Simulation summary

formula	symmetry	method	energy of formation [eV/atom]
NiPO2F3	Cc	r2SCAN+U+rVV10	-2.30